Crystal & Space group & Method & Remark & ΔE$_{mix}$ vs. P42/mnm PbO$_{2}$ and P42/mnm SnO$_{2}$ [meV atom⁻¹] \\
\hline
PbSn$_{3}$O$_{8}$ & Immm & PBEsol & doubtful: the cell and its end members may not have kept one structure & 11.39 \\